Q: What does DD-RSH-CAM give for a rhodium atom occupying a zinc lattice site in MgZnSe$_2$ [P$\bar{4}$m2] (alloy with an ordered atomic arrangement)?
A: The distance from the Rh atom to its nearest neighbour, Se (charge +2) is 2.36 Å, the displacement of the Rh atom from the lattice site (charge +2) is 0.16 Å, the distance from the Rh atom to its nearest neighbour, Se (charge +1) is 2.42 Å, the displacement of the Rh atom from the lattice site (charge +1) is 0.02 Å, the distance from the Rh atom to its nearest neighbour, Se (charge 0) is 2.52 Å and the displacement of the Rh atom from the lattice site (charge 0) is 0.00 Å.